Computed values

Crystal	Symmetry	System	Method	Remark	Result
hexagonal boron nitride	-	N–O defect pair (N_B–O_N), using measured cell parameters, net charge -1	DFT-r2SCAN	such values missed their lab check	N 1s XPS binding energy shift from the pristine host (initial-state approximation, one atom 3.6 Å away from the defect center) -1.07 eV
ordered Hf0.5Zr0.5O2	Pc	Ta–vacancy defect pair (Ta_Hf–V_O), polar orthorhombic phase, Hf and Zr in alternate (001) planes, charge -1, on the O site with 2 Hf at 2.12 to 2.24 Å and 2 Zr at 2.15 to 2.26 Å, atom: Zr with 6 O at 2.06 to 2.27 Å, 2.1 Å from the defect	PBEsol ΔSCF on r²SCAN geometries	such values missed their lab check, which had only other elements	ΔEB(Zr 3d) relative to the perfect crystal -1.70 eV
reaction Si2H6* → 2 SiH3* on Ni-terminated δ-Ni2Si(100) (axes b < a < c) precovered with 13.4 Si per nm²	-	slab cell with a surface area of 1.05 nm²	rev-vdW-DF2	this method missed its lab check on clean surfaces' barriers; the clean surface was searched harder than the layer; it binds differently on the clean surface	transition-state destabilization relative to the clean surface, both energies referenced to the gas (positive = less stable) 3.02 eV
amorphous In-Ga oxide (In:Ga = 1:2)	-	Ga atom (bonded to 5 O; 2.69 Å from the defect) at interstitial H (charge +1; as a hydroxyl; nearest metals Ga at 2.5 Å, Ga at 2.7 Å, Ga at 2.7 Å, In at 2.7 Å and Ga at 3.3 Å)	DFT-r2SCAN	such values missed their lab check; a learned potential made the glass	⁷¹Ga C_Q 30.0 MHz; EFG asymmetry parameter η 0.48
InAs(110) clean surface	-	reaction H2O(g) → OH* + H* (dissociative adsorption; OH goes to the In atom and H to the As atom) at two bonded surface atoms (bare In and bare As), in-plane supercell area 1.57 nm²	ωB97M-V//r²SCAN+rVV10	not checked against measurements	adsorption energy before reaction (negative if bound) -0.84 eV; reaction energy relative to the separated reactants 0.24 eV
In substituting for Hf near the a-HfO2/a-In3GaZn2O8 interface	-	at a depth of 0.0 Å in amorphous In3GaZn2O8 from interface 1, 6-fold coordinated by O	HISS	one site in one model; a metastable level in HSE06; involves a charge at which the stack's own anions bond to each other; the same calculation in HSE06 missed its lab check	thermodynamic transition level ε(+1/0) relative to the valence band maximum of amorphous In3GaZn2O8 2.12 eV
clean (001) face of TiSi2 in the C54 structure	-	Co atom (in C3CoO3; bonded to 3 C, and to 2 Si and Ti of the surface) of reacted Co(CO)3(NO) (split into C3CoO3 (on Si and Ti), N (on Si and Ti) and O (on Si and Ti)), surface coverage 0.64 nm⁻²	r²SCAN ΔSCF on r²SCAN+rVV10 geometries	not checked against measurements; the thin slab distorts; the surface is metastable, as it has a lower form; other products may be lower; less sure for a transition metal in a compound	EB(Co 2p3/2) + φ(adsorbate-free surface) − EB(Co 2p3/2 of gaseous Co(CO)3(NO), site bonded to N and 3 C) -3.99 eV; initial-state part of the Co 2p3/2 shift (relative to Co bonded to N and 3 C in gaseous Co(CO)3(NO), after adding the adsorbate-free surface's work function) -1.34 eV; final-state (screening) part of the Co 2p3/2 shift (relative to Co bonded to N and 3 C in gaseous Co(CO)3(NO), after adding the adsorbate-free surface's work function) -2.65 eV
solid Nb(hmds)(CH2tBu)2(C3H9NSi) (CH2tBu has SMILES CC(C)(C)[CH2-], C3H9NSi has SMILES C[Si](C)(C)[N-2])	-	molecular crystal, sp. gr. P-1, Z(primitive) = 4, assumed isotypic with the Ta analogue	rev-vdW-DF2	this method missed its lab check on differences between like compounds; this functional's sublimation energies depend on the pseudopotentials	energy of sublimation in the static-lattice approximation 132.7 kJ/mol; ΔH_sub(298 K) estimated as ΔE_static − 2RT 127.7 kJ/mol; negative of the intermolecular contribution to the lattice energy (−U_inter) 139.4 kJ/mol; negative of the intramolecular strain energy in the crystal -6.7 kJ/mol
W monomer on Cu(100) with a quarter of the first-layer atoms replaced by Ir	-	-	r²SCAN+rVV10	a lower site may have been missed; the added element's arrangement is assumed	shortest adatom–Cu bond length at the saddle point of the hop with the lowest activation energy 2.34 angstrom; height above the topmost atom of the clean surface at the saddle point of the lowest-barrier hop 1.20 angstrom; Bader partial charge at the lowest-barrier hop's transition state 0.73 e; abs(ms) of the adatom from Hirshfeld partitioning, saddle point of the lowest-barrier hop 0.93 μB
silicon	-	B–Mn defect pair (B_Si–Mn_i), μ_tot(q = +1) = 5 μB, μ_tot(q = 0) = 4 μB	HISS	this method missed its lab check	E(0/+) - E_VBM 1.06 eV; E_CBM - E(0/+) 0.37 eV
zirconium disilicide	Cmcm	free-standing wire, 0.83 nm across and running along [100],, Zr4Si8 per period, 12 atoms in total	DFT-r2SCAN	partly reconstructed from the ideal cut	Fermi-level DOS per atom 0.233 states/(eV atom)
hydroxylated α-Al2O3(1-102) (terminal OH: 4.1 per nm², bridging OH: 4.1 per nm²)	-	ordered monolayer of the aminosilane C10H17NSi (O-H* + R-SiMe2(NMe2) → O-SiMe2R* + HNMe2, R = phenyl), 2.05 × 10¹⁴ molecules/cm², 1 per cell	rev-vdW-DF2	this kind of calculation missed its lab check	film thickness from the topmost atom of the uncoated substrate to the topmost atom of the monolayer, ignoring hydrogen 3.4 angstrom
Hf at the Cu(111)/3C-SiC(111) coincidence interface with Si-terminated SiC	-	one solute per 0.72 nm² of interface, lattice-matched at 13:9 surface cells with a 13.9° twist, mismatch strain of -1.4% and -1.4% taken up by SiC	DFT-r2SCAN	not checked against measurements; an idealized interface, with no sites tried inside the SiC	minimum segregation energy over all sites, relative to a substitutional site in bulk Cu (negative if bound) -0.94 eV
H_ad–Cr_Mo complex, free-standing 2H-phase MoTe2 single layer	-	-	DFT-HSE06	the defect holds the carrier little better than the perfect sheet does; the same atoms are lower as another defect; a charge is only barely stable; such values missed their lab check	E(2−/−) - E_VBM 1.54 eV; E_CBM - E(2−/−) 0.03 eV; (-1/-2) charge transition level relative to the vacuum level -3.67 eV
reactant complex of the gas-phase abstraction Mo((CH3)3CN)2(N(CH3)2)2 + CH3 → Mo(CH3C(CH2)(CH3)N)((CH3)3CN)(N(CH3)2)2 + CH4	-	doublet spin state	ωB97X-D3(BJ)	-	S − S(separated reactants) at 298 K and 1 bar -114.0 J/(mol K); Hirshfeld group charge Q of the atoms originating from the first reactant 0.00 e; net spin population on the first reactant fragment 0.04
rhombohedral bismuth telluride	-	K interstitial defect (K_i), each chemical potential set to the energy per atom of the pure element	rev-vdW-DF2 with HSE06 band edges	a lower state may be missing; not converged with the cell's size; not checked against measurements	formation energy with the Fermi level at midgap -0.55 eV; most stable charge state with the Fermi level at midgap 1 e
stibnite Sb2S3	Pnma	Sr on Sb's site, on the 4c site with 6 S neighbours at a mean 2.84 Å	r²SCAN+rVV10 with HSE06 band edges	this method missed its lab check	highest stable charge q 1 e; lowest stable defect charge state -1 e
beta-gallium oxide	C2/m	Li–Si defect pair (Li_Ga–Si_Ga), charge 0, at a 4-fold site of Ga, C1 symmetry, local vibrational mode: the 2nd highest of 3, mainly a stretch of O-Si	DFT-r2SCAN	-	squared amplitude of the normalised mass-weighted eigenvector on one O atom at a distance of 1.66 Å from the defect Si 0.43; fraction of the mode's kinetic energy localized on the defect's Si atom 0.32; squared amplitude of the normalised mass-weighted eigenvector on one O atom at a distance of 1.67 Å from the defect Si 0.07
V_O near the interface of orthorhombic Hf0.5Zr0.5O2 with its (100) face on amorphous SiO2	-	offset 1.8 Å from interface no. 1 toward the interior of the orthorhombic Hf0.5Zr0.5O2	TASK	one site in one model; a metastable level in HSE06; the same calculation in HSE06 missed its lab check	ε(+1/0) − E_VBM (orthorhombic Hf0.5Zr0.5O2) 3.56 eV; ε(0/-1) − E_VBM (orthorhombic Hf0.5Zr0.5O2) 4.94 eV; ε(-1/-2) − E_VBM (orthorhombic Hf0.5Zr0.5O2) 4.69 eV
a shorted capacitor of tetragonal (P4mm) KNbO3 (001) between VN(001) electrodes	-	17 cation planes thick, ending in KO, rock-salt VN strained to fit the film, started as one domain, polarity named as it started, planes counted from the interface that the polarization points away from	r²SCAN+rVV10	not checked against measurements; the film split into two opposed domains, so its polarization and field are only means	layer-resolved out-of-plane cation–anion polar shift (cation layer 7) 0.07 angstrom; layer-resolved out-of-plane cation–anion polar shift (cation layer 8) 0.07 angstrom; layer-resolved out-of-plane cation–anion polar shift (cation layer 9) 0.02 angstrom; layer-resolved out-of-plane cation–anion polar shift (cation layer 10) -0.02 angstrom; layer-resolved out-of-plane cation–anion polar shift (cation layer 11) -0.04 angstrom; layer-resolved out-of-plane cation–anion polar shift (cation layer 12) -0.11 angstrom
titanium aluminum nitride Ti2AlN	P63/mmc	Ga replacing Al (Ga_Al)	PBEsol on r²SCAN geometries	not checked against measurements	solution energy of Ga relative to bulk Ga and bulk Al -0.19 eV
monoclinic hafnium oxide	-	C–Sn defect pair (C_O–Sn_Hf), charge +1, spin 1/2, on the O site with 3 Hf at a mean 2.08 Å, about C1 symmetry, nucleus: O with 1 C at 1.41 Å and 2 Hf at 2.13 to 2.22 Å, 1.41 Å from the atom with the most spin	DFT-HSE06	this charge is never the stable one	smallest-magnitude principal value of the ¹⁷O hyperfine tensor 5.30 MHz; principal component of A(¹⁷O) with the second-largest magnitude 7.33 MHz; principal component of A(¹⁷O) with the largest absolute value -33.0 MHz; core spin-polarisation contribution to A_iso(¹⁷O) 9.28 MHz
Ca and Nb co-doped wurtzite GaN (25% and 12.5% of cation sites, respectively)	-	zero pressure, one Ga30Ca12Nb6N48 SQS	r²SCAN+rVV10	-	effective coordination number of N 3.4; average first-shell bond length of N 1.988 angstrom
a-GaZnO (Ga:Zn = 5:1)	-	O atom (neighbours Ga at 1.84 Å (which has 4 O), Ga at 1.85 Å (4 O), Ga at 1.92 Å (5 O); 2.44 Å from the defect) at interstitial H (charge 0; as unbonded H; nearest metals Zn at 2.4 Å, Ga at 2.6 Å, Ga at 2.7 Å, Ga at 2.7 Å and Ga at 2.8 Å)	HSE06 on r²SCAN geometries	a learned potential made the glass; this form is never the stable one in HSE06	spin-up minus spin-down s-electron count in the atomic PAW sphere 0.003 electrons; spin-up minus spin-down p occupancy of the atom's PAW sphere 0.026 electrons